Simulation summary

hydroxyl-terminated α-Al2O3(0001) at a bridging OH coverage of 15.3 nm⁻², C atom (in CH3AlCl; bonded to 3 H and Al) of the adsorbed product of the step O-H* + AlMe2Cl → O-AlMeCl* + CH4, coverage 0.73 per nm² by HSE06 ΔSCF on r²SCAN+rVV10 geometries (remark: its lab check passed, but had no case like this; the product may have lower forms) => C 1s XPS peak position on a binding-energy scale zeroed at the adsorbate-free surface's vacuum level and calibrated with one measured line 287.23 eV
bare Rh(111), C atom (bonded to 3 H and C; 3.4 Å above the adsorbate-free surface's top heavy atom; one of 3 alike) of intact adsorbed Si(OEt)4, coverage 1.01 per nm² by RPBE ΔSCF on r²SCAN+rVV10 geometries (remark: its lab check passed, but had no case like this; the hole is probably overscreened in this small cell) => C 1s binding energy (referenced to the Fermi level, calibrated to one measured line) 285.13 eV